B2 VTc(100)/monoclinic MnPS3(001) junction by r2SCAN+rVV10 => shortest distance across 2.26 Å
ZrZn/CdS(10-10) by r²SCAN => interface energy -0.83 J/m²
P-4m2 InGaP2(112) [zincblende (110)] on I-42d ZnSiAs2(110), fit 3 by HSE06 (remark: not checked against measurements) => valence offset (film less substrate) -0.23 eV, conduction offset (film less substrate) -0.13 eV
hexagonal MoTe2(0001)/orthorhombic PbCl2(101) by r2SCAN+rVV10 with HSE06 band edges => valence offset (film less substrate) 2.33 eV
zircon-type CaCrO4(100)/trigonal HfS2(0001) by r2SCAN+rVV10 with HSE06 band edges => valence offset (film less substrate) -1.52 eV, conduction offset (film less substrate) 0.19 eV
R-3m Ti8C5(0001) on P21/c Ca3WO6(001) by r2SCAN+rVV10 => shortest distance across 1.94 Å, interface dipole 2.41 eV
crystalline CdSc/a-HfO2 interface by r2SCAN with HSE06 band edges (remark: a learned potential made the glass; doubtful) => hole barrier 4.50 eV
Cu(111)/Ti-terminated CaTiO3(010) interface by r2SCAN+rVV10 with HSE06 band edges => electron barrier 0.38 eV
RuAl(110)/MgSiN2(100) interface by r2SCAN+rVV10 (remark: this method failed its lab check) => work of separation 2.19 J/m², work of adhesion (at most twice the metal's surface energy) 2.19 J/m², contact angle 101 degrees
F-43m ZnS(110) on Pnma YScO3(100) by r2SCAN+rVV10 with HSE06 band edges => valence offset (film less substrate) 1.69 eV, conduction offset (film less substrate) -1.21 eV
crystalline Al/a-HfSiO4 interface, with 2 interfacial O atoms per nm² by r²SCAN (remark: a learned potential made the glass; this method failed its lab check) => effective work function 4.045 eV
Pd2Si/AlGaN2(10-10) by r2SCAN with HSE06 band edges (remark: this method failed its lab check) => electron barrier 1.89 eV, hole barrier 2.30 eV
largely disordered AlSc on amorphous ZrO2 with 7 O/nm² between them by r²SCAN (remark: a learned potential made the glass; this method failed its lab check) => effective work function 3.365 eV
LaIr2 on ZnO(10-10) by r2SCAN with HSE06 band edges (remark: this method failed its lab check) => electron barrier -0.13 eV, hole barrier 2.63 eV
orthorhombic IrGe(001)/hexagonal ZnO(11-20) junction by r2SCAN+rVV10 => shortest distance across 1.85 Å, interface dipole -0.13 eV
tetragonal AlInP2(112) [zincblende (110)]/cubic In2O3(110) by r2SCAN+rVV10 with HSE06 band edges => valence offset (film less substrate) 1.53 eV, conduction offset (film less substrate) 1.12 eV